Within r2SCAN, Y2H2TeSe [P-3m1, no. 164] is found to have a hole mass (in the ab plane) of 0.64 m_e and a hole mass (along c) of 3.1 m_e. Within r2SCAN, Sn4Cu3NiLa2 [P-4m2, no. 115] is found to have a nearest neighbours (Cu–Sn) of 2.56 Å, a nearest neighbours (Ni–Sn) of 2.58 Å and a nearest neighbours (La–Ni) of 3.35 Å. CuCoBa2N [P4/mmm, no. 123] was studied in r2SCAN, where its largest spin moment within a sphere equals 1.37 μB. ZnPt2Pd9 [P4/mmm, no. 123] was studied in r2SCAN, where its log moment slope with log volume equals 2.95 and its hydrostatic bulk modulus equals 192 GPa.